tetragonal CoNi₃Si₈ (P4/mmm, no. 123); DFT (PBE); density of states N(E) averaged over approximately E_F ± 0.4 eV 0.210 states/eV per atom
tetragonal ZrNi₄As₂ (P4₂/mnm, no. 136), +1% equibiaxial strain in (001); DFT (PBEsol); density of states N(E) averaged over approximately E_F ± 0.4 eV 0.737 states/eV per atom; energy difference ΔE with respect to the unstrained lattice 1.949 meV per atom; mean in-plane stress (negative in compression) 2.444 GPa
triclinic ordered PtSe₀.₅Te₁.₅ (P-1, no. 2); rev-vdW-DF2 (remark: doubtful); density of states N(E) averaged over approximately E_F ± 0.4 eV 0.360 states/eV per atom
trigonal W₂NbCrN₄ (P3m1, no. 156); r2SCAN meta-GGA; density of states N(E) averaged over approximately E_F ± 0.4 eV 0.467 states/eV per atom
monoclinic ordered TiGe₀.₅Si₁.₅ (P2/c, no. 13), +2% equibiaxial strain in (001); DFT (PBE); density of states N(E) averaged over approximately E_F ± 0.4 eV 0.371 states/eV per atom
Co3PdSi8 (C2/m); DFT (PBEsol); density of states N(E) averaged over approximately E_F ± 0.4 eV 0.283 states/eV per atom
trigonal Ga₃N₂Sb (P3m1, no. 156), same cell size and shape as Ga₃N₂As; PBE+SOC; density of states N(E) averaged over approximately E_F ± 0.4 eV 0.242 states/eV per atom
trigonal VSnSe₄ (P-3m1, no. 164), -1% strain applied along the [11-20] axis; PBE+D3(BJ); density of states N(E) averaged over approximately E_F ± 0.4 eV 0.479 states/eV per atom; near-E_F spin polarization 68.37 %; maximum site-projected spin moment 1.318 μB; energy difference ΔE with respect to the unstrained lattice 0.530 meV per atom; σ (uniaxial, tension positive) -0.832 GPa
orthorhombic MoAsI (Pnma, no. 62), +1% equibiaxial strain in (001); PBE+D3(BJ); density of states N(E) averaged over approximately E_F ± 0.4 eV 0.601 states/eV per atom; energy difference ΔE with respect to the unstrained lattice 2.121 meV per atom; mean in-plane stress (negative in compression) 1.466 GPa
hexagonal Co₂AgPd (P-6m2, no. 187), -0.8% strain applied along the [1-100] axis; DFT (PBE); density of states N(E) averaged over approximately E_F ± 0.4 eV 1.115 states/eV per atom; near-E_F spin polarization -73.05 %; maximum site-projected spin moment 1.932 μB; energy difference ΔE with respect to the unstrained lattice 0.520 meV per atom; σ (uniaxial, tension positive) -1.482 GPa
trigonal NbW₂MoS₈ (P3m1, no. 156), -1.5% biaxial strain in (0001), no Poisson relaxation; r²SCAN+D3(BJ); density of states N(E) averaged over approximately E_F ± 0.4 eV 0.194 states/eV per atom; energy difference ΔE with respect to the unstrained lattice 7.966 meV per atom; mean in-plane stress (negative in compression) -4.621 GPa
hexagonal ScB₂As₃ (P-6m2, no. 187), same cell size and shape as AlB₂As₃; PBE+D3(BJ); density of states N(E) averaged over approximately E_F ± 0.4 eV 0.444 states/eV per atom
orthorhombic Mg₂Cu (Fddd, no. 70), ε = +2% along [010], all other strain components zero; DFT (PBEsol); density of states N(E) averaged over approximately E_F ± 0.4 eV 0.347 states/eV per atom; energy difference ΔE with respect to the unstrained lattice 2.180 meV per atom; σ (uniaxial, tension positive) 2.045 GPa
trigonal TaWAl₁₀ (P312, no. 149); LAK (remark: doubtful); density of states N(E) averaged over approximately E_F ± 0.4 eV 0.255 states/eV per atom
La3Ta2N3O4 (I-4m2), -2.25% uniaxial strain along [110]; r²SCAN+SOC; density of states N(E) averaged over approximately E_F ± 0.4 eV 0.250 states/eV per atom
orthorhombic Hf₃Ti₄N₇ (Immm, no. 71); r2SCAN meta-GGA; density of states N(E) averaged over approximately E_F ± 0.4 eV 0.369 states/eV per atom
orthorhombic ZrFe₆Si₆ (Cmmm, no. 65), +2.25% strain applied along the [1-100] axis; r2SCAN meta-GGA; density of states N(E) averaged over approximately E_F ± 0.4 eV 0.617 states/eV per atom; maximum site-projected spin moment 2.045 μB
monoclinic Ti₇C₂N₅ (C2/m, no. 12), ordering with C2/m symmetry, 48% of pairs unlike; DFT (PBEsol); density of states N(E) averaged over approximately E_F ± 0.4 eV 0.346 states/eV per atom; energy measured from that of the C2/m ordering with an unlike-pair fraction of 52% 2.737 meV per atom
SnSi3 (P3m1), +3% shear strain between [11-20] and [0001]; r2SCAN meta-GGA; density of states N(E) averaged over approximately E_F ± 0.4 eV 0.143 states/eV per atom; energy difference ΔE with respect to the unstrained lattice 2.570 meV per atom; shear stress τ 1.172 GPa
LiMn2S4 (Fd-3m), -2.25% uniaxial strain along [110], other dimensions held; DFT (PBE) (remark: doubtful); density of states N(E) averaged over approximately E_F ± 0.4 eV 0.467 states/eV per atom; near-E_F spin polarization -71.77 %
monoclinic TiSiGe (C2/m, no. 12); optB88-vdW; density of states N(E) averaged over approximately E_F ± 0.4 eV 0.333 states/eV per atom
orthorhombic TiNb₃O₈ (Immm, no. 71); revPBE; density of states N(E) averaged over approximately E_F ± 0.4 eV 0.560 states/eV per atom
Ta3Nb3C2N4 (Cm), +2% biaxial strain in the (001) plane; r2SCAN meta-GGA; density of states N(E) averaged over approximately E_F ± 0.4 eV 0.326 states/eV per atom
rhombohedral Na₂Nb₃S₆ (R32, no. 155), +2% strain applied along the [0001] axis; DFT (PBEsol) (remark: doubtful); density of states N(E) averaged over approximately E_F ± 0.4 eV 0.304 states/eV per atom